First-principles data

r2SCAN on r2SCAN+rVV10 geometries predicts that a surface Si atom (bonded to 3 Si, and to Cl of the adsorbate; 0.4 Å below the adsorbate-free surface's top heavy atom; one of 2 alike) beside intact adsorbed ZrCl4 on bare Si(100), with buckled dimers (p(2×2)) (coverage 0.85 per nm²) (remark: partly dissociated, with a bond stretched by over 18%; at best metastable, as a reacted form is lower) has a Bader atomic charge q(Si) in the electronic ground state of 0.28 e, a Bader charge on Si in the core-hole state, including the charge of the hole of -0.69 e and an initial-state ΔBE(Si 2p3/2) range across like atoms (max − min) of 0.11 eV.

r²SCAN gives S on O's site next to interstitial H in α-quartz SiO2 in P3221 (charge +1) a QTAIM charge of a single Si atom 2.3 Å away from the defect centre of 3.14 e, a QTAIM charge of a single Si atom 2.4 Å away from the defect centre of 3.13 e, a QTAIM charge of a single O atom 2.5 Å away from the defect centre of -1.61 e, an avg. Bader charge (3 O sites, 2.7 Å from defect center) of -1.61 e, a QTAIM charge of a single O atom 2.9 Å away from the defect centre of -1.60 e and a QTAIM charge of a single Si atom 3.2 Å away from the defect centre of 3.23 e.